Simulation summary

Task: estimate the DFT (PBEsol) result for the (10-10) surface of PdTe2 (space group P-3m1) (10.5 Å film).
Answer: workfunction 4.85 eV